DFT-r2SCAN predicts that Ru<sub>2</sub>Al<sub>3</sub> (space group I4/mmm) has a G-modulus of 121 GPa, an elastic modulus of 300 GPa, a Poisson's ratio of 0.24, a volumetric mass density of 6.95 g/cc, a K of 195 GPa and an A^U of 0.06.